| crystal | space group | case | theory | remark | result | measured |
|---|---|---|---|---|---|---|
| SrLaCuSe3 | Pnma | - | r²SCAN | - | elongation of the Wulff shape 1.21; flatness of the equilibrium crystal habit 1.16; Wulff area fraction of the main facet family 27 %; area-weighted mean surface energy from the Wulff construction 0.587 J/m²; E_f of a 5 nm nanoparticle -1.703 eV atom⁻¹; equilibrium morphology sphericity 0.93 | - |
| Ba3Y2F12 | P4/mbm | (101) surface | r²SCAN | - | surface energy γ 0.5 J/m² | - |
| Be | P6_3/mmc | (10-10)-oriented surface | r²SCAN | - | surface energy γ 2.0 J/m² | Be (hcp, P63/mmc): mean surface energy 1 J/m² |
| YCrTeO6 | P-31c | (10-13)-oriented surface | r2SCAN+U | may be polar | surface energy γ 1.4 J/m² | - |
| PdCu7 | Cmmm | - | r²SCAN | - | calculated E_gap 0.0 eV | - |
| Rb16K7MgRh8Cl48 | Cm | - | HSEsol | - | cell volume per atom 31 Å³ per atom | - |
| Zn8CrTa15N32 | P1 | - | r²SCAN | - | ΔE_f -0.9 eV atom⁻¹ | - |
| Nb2FeCo3 | P6_3/mmc | (10-11)-oriented surface | r²SCAN | - | surface energy γ 2.7 J/m² | - |